According to hybrid DFT (HSE06), Ga_Al (site 3 of 3) in FeCo6Al5 (space group C2/m) (site fraction 1/15) (remark: doubtful: it includes the strain energy of another functional's geometry) has a substitution energy of 0.54 eV.
At the PET-OMat-S (machine-learned potential) level, P_N (site 1 of 4) in GeSiN2O (space group Pc) (site fraction 1/16) shows a substitution energy of 3.27 eV.
At the MACE-MPA-0 (machine-learned potential) level, Ni_Zn in Hf4ZnInN2 (space group P-6m2) (site fraction 1/4) shows a substitution energy of 0.25 eV.
According to optB86b-vdW, Ni substituting for Se in beta-GaSe (space group P63/mmc) (1 in 16) (remark: doubtful: it includes the strain energy of another functional's geometry) has a substitution energy of 2.77 eV.
According to DFT (LDA), Cd substituting for Cu in CuAlTe2 (space group I-42d) (1 in 8) (remark: doubtful: it includes the strain energy of another functional's geometry) has a substitution energy of 0.91 eV.
At the hybrid DFT (HSE06) level, As_Ge in Ca3IrIn3Ge2 (space group P31m) (site fraction 1/6) shows a substitution energy of -1.27 eV.
At the PET-MAD-S 1.6 (machine-learned potential) level, Al_Ga (site 2 of 3) in Y2IrPd3Ga4 (space group P-4m2) (site fraction 1/12) shows a substitution energy of -0.25 eV.
At the hybrid DFT (HSE06) level, Zn_In in Pd4In3 (space group R-3) (site fraction 1/12) shows a substitution energy of 0.22 eV.